- SiClI3* dissociation into SiI3* and Cl* on the Si-terminated C49-TiSi2(021) surface (a < c < b): harmonic transition-state theory on r²SCAN+rVV10//rev-vdW-DF2 (remark: the same calculation in rev-vdW-DF2 missed its lab check on barriers; the surface itself rearranges; an adsorbate has partly split; the path may rise further; only an estimate, as no saddle converged; further bonds break past the saddle) log10 of the backward rate constant in s⁻¹ (300 °C, per site at unit coverages) -4.5
- reaction H2* + O* → OH* + H* on Si-terminated Mo3Si(110) precovered with 14.8 O per nm², slab cell with a surface area of 1.35 nm²: harmonic transition-state theory on r²SCAN+rVV10//rev-vdW-DF2 (remark: the same calculation in rev-vdW-DF2 missed its lab check on clean surfaces' barriers; the surface itself rearranges; the layer rearranges into a higher form than its reference, and a lower one may exist; the layer has a lower arrangement that the search missed; may be too fast, as any rise to the separated fragments isn't counted) log10 of the backward rate constant in s⁻¹ (300 °C, per site at unit coverages) -10.9
- CH3CH2OH* → CH3CHOH* + H* on Ru(0001) with 1.9 chd per nm², 1.59 nm² cell, chd: 1,3-cyclohexadiene: harmonic transition-state theory on RPBE//rev-vdW-DF2 log10 of the backward rate constant in s⁻¹ (300 °C, per site at unit coverages) 6.1
- fragmentation of adsorbed SiH2Cl2 into adsorbed SiH2Cl and one chlorine adatom on the Si-terminated (112) face of tetragonal WSi2 with silicon predeposited at an areal density of 14.5 atoms/nm², slab cell with a surface area of 1.24 nm²: harmonic transition-state theory on optB88-vdW//rev-vdW-DF2 (remark: the same calculation in rev-vdW-DF2 missed its lab check on clean surfaces' barriers; the surface itself rearranges; the layer rearranges into a lower form than its reference; the search may have missed a lower arrangement of the layer) log10 of the backward rate constant in s⁻¹ (300 °C, per site at unit coverages) -7.1, log10 of the reaction probability per collision from the gas (300 °C) -3.0